r²SCAN+rVV10 run on amorphous HfO2 with 6.7 F atoms/nm², Cl atom (bonded to Ti, and to Hf of the surface) of intact adsorbed TiCl4, coverage = 0.84/nm2 (remark: one small patch, and a learned potential made the glass; the surface is metastable, as it has a lower form; a bond of the surface opens) finished: length of the Cl–Ti bond = 2.29 angstrom, Cl–Hf(surf) bond length = 3.16 angstrom, height along the surface normal, measured from the adsorbate-free slab's topmost heavy atom = -1.4 angstrom